{"formula": "amorphous InGaZnO4", "case": "O atom (bonded to 1 In, 1 Ga and 2 Zn; 3.69 Å from the defect) at an O vacancy (charge +2; the missing O was bonded to 1 Ga and 2 Zn; nearest metals Zn at 2.6 Å, Zn at 2.8 Å, Zn at 2.9 Å, Ga at 2.9 Å and Ga at 3.5 Å)", "xc": "LAK on r2SCAN geometries", "remark": "such values missed their lab check; a learned potential made the glass", "¹⁷O quadrupolar coupling constant C_Q [MHz]": 3.39}